Q: What does r2SCAN+D3(BJ) give for a sheet of MgSc2Br6 (space group C2/m) (1 layer)?
A: The average nearest-neighbor distance is 2.673 Å, the thickness excluding van der Waals radii is 3.518 Å, the length of lattice vector a is 3.756 Å and the lattice parameter b is 19.82 Å.

Task: estimate the r2SCAN result for the (110) face of Zr₂Ru₃PdSi₃ (zirconium ruthenium palladium silicide) (space group Amm2) (film thickness 5.3 Å).
Answer: average nearest-neighbor distance 2.437 Å, height difference between the highest and lowest nuclei in the film 4.723 Å and shortest interatomic distance 2.312 Å

Task: estimate the r2SCAN result for the (110) face of CoNi₅Cu₄ intermetallic (space group P4/mmm) (film thickness 7.0 Å).
Answer: average nearest-neighbor distance 2.423 Å, height difference between the highest and lowest nuclei in the film 5.278 Å and shortest interatomic distance 2.391 Å

Task: estimate the r2SCAN result for the (001) surface of Au6Ag5Ge (space group Immm) (12.2 Å film).
Answer: average nearest-neighbor distance 2.834 Å, height difference between the highest and lowest nuclei in the film 10.51 Å and shortest interatomic distance 2.703 Å

Task: estimate the r2SCAN result for the (001) face of Hf₃CoGe₂ (hafnium cobalt germanide) (space group Pnma) (film thickness 5.1 Å).
Answer: average nearest-neighbor distance 2.508 Å, height difference between the highest and lowest nuclei in the film 3.886 Å and shortest interatomic distance 2.348 Å

Task: estimate the r2SCAN result for the (001) face of Y₂GeAs (space group Cmcm) (film thickness 7.9 Å).
Answer: average nearest-neighbor distance 2.748 Å, height difference between the highest and lowest nuclei in the film 6.290 Å and shortest interatomic distance 2.579 Å

Q: What does r2SCAN give for the (110) face of Ni₂AgSi (nickel silver silicide) (space group P4/mmm) (film thickness 5.8 Å)?
A: The average nearest-neighbor distance is 2.395 Å, the height difference between the highest and lowest nuclei in the film is 3.991 Å and the shortest interatomic distance is 2.222 Å.

Task: estimate the r2SCAN result for the (101) surface of Zr2Ta2Rh (space group I4/mmm) (9.7 Å film).
Answer: average nearest-neighbor distance 2.698 Å, height difference between the highest and lowest nuclei in the film 8.778 Å and shortest interatomic distance 2.579 Å